Computed values

HISS predicts that C_{O} in m-O2Zr (on the O site with 4 Zr neighbours at a mean 2.21 Å, net spin 0 μB at charge 0 and 1 μB at charge -1, in a metastable form at charge 0) (remark: one charge is never the lowest (negative U); this method missed its lab check) has a transition level ε(0/-) measured from the VBM of 2.96 eV and a transition level ε(0/-) measured down from the CBM of 3.17 eV.
r²SCAN gives Hf_{Al} in wurtzite AlN (net spin 0 μB at charge +1 and 1 μB at charge 0) (remark: this method missed its lab check) a transition level ε(+/0) measured from the VBM of 4.34 eV and a transition level ε(+/0) measured down from the CBM of 0.57 eV.
G₀W₀@r2SCAN + r2SCAN relaxation energies gives Re_{Al} in CuAu-ordered Ga0.5Al0.5As (space group P-4m2) (an ordered alloy) (remark: spin-orbit coupling matters here, and is left out; less sure for a partly filled d or f shell; not converged with the cell's size; not checked against measurements) a transition level ε(+/0) measured from the VBM of 0.69 eV.
HSEsol gives Lu_{Hf}–Ti_{Hf} in monoclinic HfO2 (space group P2_1/c) (in its lowest form at each charge) (remark: not checked against measurements) a transition level ε(+/0) measured from the VBM of 0.28 eV, a pressure coefficient of the (+1/0) transition level relative to the valence band maximum of 5 meV/GPa and a d(E_C − E_T)/dp, +1/0 level of 6 meV/GPa.
r²SCAN gives Ru_{Zn} in wurtzite OZn (net spin 0 μB at charge +2 and 1 μB at charge +1, in a metastable form at charge +1) (remark: this method missed its lab check) a transition level ε(2+/+) measured from the VBM of 0.99 eV and a transition level ε(2+/+) measured down from the CBM of 0.27 eV.
r2SCAN with HSE06 band edges + a hydrogenic model with r2SCAN's band mass predicts that interstitial Li in Ga3AlP4 (space group P-43m) (an ordered alloy) (remark: a lower state may be missing) has a transition level ε(+/0) measured from the VBM of 2.25 eV and a transition level ε(+/0) measured down from the CBM of 0.04 eV.
DD-RSH-CAM gives Ce on Y's site in YAG (Y3Al5O12) (space group Ia-3d) (remark: less sure for a partly filled d or f shell; the host's gap may be too wide; not checked against measurements) a transition level ε(+/0) measured from the VBM of 4.20 eV and a transition level ε(+/0) measured down from the CBM of 3.88 eV. In the lab, Y3Al5O12 (garnet, Ia-3d) shows a defect level above the valence band of 2.4 eV (for Ce, deep donor (0/+), Ce3+/Ce4+, Y site, photoconductivity onset) and a defect level above the valence band of 2.4 eV (for Ce, deep donor (0/+), Ce3+/Ce4+, on Y site, photoconductivity onset).
r2SCAN with HSE06 band edges + a polaron self-interaction correction predicts that Ca_{In} in ordered In0.25Al0.75P (space group P-43m) (an ordered alloy) (remark: not converged with the cell's size; may be too deep; the host's gap may be too narrow; this method missed its lab check) has a transition level ε(0/-) measured from the VBM of 0.57 eV and a transition level ε(0/-) measured down from the CBM of 1.83 eV.
r²SCAN predicts that Mg_{Si}–H_{i} in low quartz (O2Si) (in its lowest form at each charge) (remark: not checked against measurements) has a transition level ε(0/-) measured from the VBM of 1.29 eV, a pressure coefficient of the (0/-1) transition level relative to the valence band maximum of -31 meV/GPa and a d(E_C − E_T)/dp, 0/-1 level of 124 meV/GPa.
r²SCAN gives Mn_{Ga}–V_{N} in wurtzite GaN (space group P6_3mc) (net spin 5 μB at charge 0 and 4 μB at charge -1) (remark: this method missed its lab check) a transition level ε(0/-) measured from the VBM of 2.31 eV and a transition level ε(0/-) measured down from the CBM of 0.06 eV.
DD-r2SCAN gives Cl_{O}–N_{O} in sapphire (Al2O3) (in its lowest form at each charge) (remark: not checked against measurements) a transition level ε(2+/+) measured from the VBM of 1.89 eV, a pressure coefficient of the (+2/+1) transition level relative to the valence band maximum of -4 meV/GPa and a d(E_C − E_T)/dp, +2/+1 level of 54 meV/GPa.
DD-RSH-CAM predicts that W_{Al} in Al2MgO4 spinel (space group Fd-3m) (remark: spin-orbit coupling matters here, and is left out; less sure for a partly filled d or f shell; a charge may not be stable; the host's gap may be too wide) has a transition level ε(-/2-) measured from the VBM of 9.04 eV and a transition level ε(-/2-) measured down from the CBM of 0.20 eV.
G₀W₀@r2SCAN + r2SCAN relaxation energies gives Ti_{Si} in zircon-type O4SiZr (remark: less sure for a partly filled d or f shell; the host's gap may be too narrow; not converged with the cell's size; not checked against measurements) a transition level ε(0/-) measured from the VBM of 6.08 eV.
DD-r2SCAN predicts that C_{i} in zincblende AsGa (net spin 2 μB at charge 0 and 1 μB at charge -1) (remark: the spin is unsure) has a transition level ε(0/-) measured from the VBM of 1.06 eV and a transition level ε(0/-) measured down from the CBM of 0.29 eV.
G₀W₀@r2SCAN + r2SCAN relaxation energies gives Ba_{Si} in HfO4Si (space group I4_1/amd) (remark: the host's gap may be too narrow; the carriers probably lie mostly on the host's atoms; not converged with the cell's size; not checked against measurements) a transition level ε(+/0) measured from the VBM of 1.63 eV.
G₀W₀@r2SCAN + r2SCAN relaxation energies predicts that Co_{Pb} in antiferroelectric O3PbZr (on the 4g site with 4 O neighbours at a mean 2.50 Å) (remark: less sure for a partly filled d or f shell; a charge may not be stable; the host's gap is unsure; not converged with the cell's size; not checked against measurements) has a transition level ε(2-/3-) measured from the VBM of 3.50 eV.
HISS gives Cr_{Si} in 3C-CSi (net spin 1 μB at charge +1 and 2 μB at charge 0) (remark: this method missed its lab check) a transition level ε(+/0) measured from the VBM of 0.09 eV and a transition level ε(+/0) measured down from the CBM of 2.66 eV. Experimentally, CSi (4H, P63mc) has a defect level below the conduction band of 0.74 eV (for Cr, donor) and a defect level below the conduction band of 0.15 eV (for Cr, donor).
HSE gives Sb on S's site in Zn4SeS3 (space group P-43m) (an ordered alloy) (remark: the host's gap may be too narrow; not checked against measurements) a transition level ε(+/0) measured from the VBM of 0.80 eV, a transition level ε(+/0) measured down from the CBM of 2.23 eV, a transition level ε(0/-) measured from the VBM of 1.42 eV and a transition level ε(0/-) measured down from the CBM of 1.62 eV.
r2SCAN+rVV10 on r2SCAN geometries predicts that one W interstitial in porous carbon-doped oxide (SiCOH) with a methyl-to-Si ratio of 2/3 (mean over cells' lowest sites) (remark: not checked against measurements; the glass is a bond-switching model) has a transition level ε(2+/+) measured from the VBM of 1.35 eV and a transition level ε(+/0) measured from the VBM of 2.63 eV.
HSE predicts that Ar_{i} in B-Nb2O5 (space group C2/c) (remark: a lower state may be missing; the carriers may be the host's own; the host's gap is unsure; the guest may have taken a host atom's site; this method missed its lab check) has a transition level ε(4+/3+) measured from the VBM of 0.57 eV, a transition level ε(4+/3+) measured down from the CBM of 3.52 eV, a transition level ε(3+/0) measured from the VBM of 1.90 eV and a transition level ε(3+/0) measured down from the CBM of 2.18 eV.
r2SCAN+rVV10 on r2SCAN geometries gives Mo interstitial in a-ZrO2 (mean over cells' lowest sites) (remark: not checked against measurements; a learned potential made the glass) a transition level ε(6+/5+) measured from the VBM of 1.15 eV, a transition level ε(5+/4+) measured from the VBM of 1.60 eV and a transition level ε(4+/3+) measured from the VBM of 2.32 eV.
HSE predicts that Zr_{Mg} in ordered Mg0.25Zn0.75Se (space group P-43m) (an ordered alloy) (remark: less sure for a partly filled d or f shell; the host's gap may be too narrow) has a transition level ε(2+/+) measured from the VBM of 1.48 eV, a transition level ε(2+/+) measured down from the CBM of 1.16 eV, a transition level ε(+/0) measured from the VBM of 2.42 eV and a transition level ε(+/0) measured down from the CBM of 0.22 eV.
r2SCAN with HSE06 band edges gives Rh_{Ta} in orthorhombic N5Ta3 (on the 8f site with 6 N neighbours at a mean 2.09 Å) (remark: less sure for a partly filled d or f shell) a transition level ε(-/2-) measured from the VBM of 1.21 eV and a transition level ε(-/2-) measured down from the CBM of 1.06 eV.
r2SCAN with HSE06 band edges predicts that interstitial Pd in HfZrO4 (space group P-1) (an ordered alloy) (remark: a lower state may be missing; less sure for a partly filled d or f shell; a charge may not be stable; the carriers may be the host's own; the host's gap may be too narrow) has a transition level ε(2-/3-) measured from the VBM of 5.37 eV and a transition level ε(2-/3-) measured down from the CBM of 0.01 eV.
HSE06 on r2SCAN geometries predicts that interstitial Sc in amorphous BN with sp²-hybridized bonding (mean over cells' lowest sites) (remark: not checked against measurements; the glass is a bond-switching model; charge or spin leaves the guest in some cells; the guest binds to a flaw of the glass in some cells; this method may prefer other sites) has a transition level ε(3+/2+) measured from the VBM of 0.00 eV.
HSE gives Ga_{Ge}–In_{Ge} in diamond-cubic Ge (space group Fd-3m) (net spin 0 μB at charge 0 and 1 μB at charge -1) (remark: the pair isn't bound at some charges) a transition level ε(0/-) measured from the VBM of 0.15 eV and a transition level ε(0/-) measured down from the CBM of 0.64 eV.
HSE gives Sr on Li's site in ferroelectric LiTaO3 (space group R3c) (remark: a less sure level; may be too deep; the host's gap is unsure; this method missed its lab check) a transition level ε(+/0) measured from the VBM of 5.20 eV and a transition level ε(+/0) measured down from the CBM of 0.22 eV.
HSE gives C_{i} in rhombohedral MoS2 (remark: a lower state may be missing; a charge may not be stable; this method missed its lab check) a transition level ε(-/2-) measured from the VBM of 1.03 eV and a transition level ε(-/2-) measured down from the CBM of 0.27 eV.
HSE predicts that Ru_{Al} in ordered Ga0.5Al0.5Sb (space group P-4m2) (an ordered alloy) (remark: spin-orbit coupling matters here, and is left out; less sure for a partly filled d or f shell) has a transition level ε(+/0) measured from the VBM of 0.43 eV, a transition level ε(+/0) measured down from the CBM of 0.67 eV, a transition level ε(0/-) measured from the VBM of 0.75 eV and a transition level ε(0/-) measured down from the CBM of 0.34 eV.
HSE predicts that P_{Mg} in ordered Mg0.5Zn0.5Se (space group P-4m2) (an ordered alloy) (remark: the host's gap may be too narrow) has a transition level ε(+/0) measured from the VBM of 1.80 eV, a transition level ε(+/0) measured down from the CBM of 1.14 eV, a transition level ε(0/-) measured from the VBM of 2.36 eV and a transition level ε(0/-) measured down from the CBM of 0.58 eV.
r2SCAN+rVV10 with HSE06 band edges + a hydrogenic model with r2SCAN's band mass gives Cd_{Ga} in zincblende GaSb (space group F-43m) (remark: an unsure finite-size correction; spin-orbit coupling matters here, and is left out; this method missed its lab check) a transition level ε(0/-) measured from the VBM of 0.02 eV and a transition level ε(0/-) measured down from the CBM of 0.86 eV.
DD-RSH-CAM gives Hf on Al's site in InAlP2 (space group P-4m2) (remark: spin-orbit coupling matters here, and is left out; less sure for a partly filled d or f shell; a lower state may be missing; a charge may not be stable; this method missed its lab check) a transition level ε(0/-) measured from the VBM of 2.34 eV and a transition level ε(0/-) measured down from the CBM of 0.03 eV.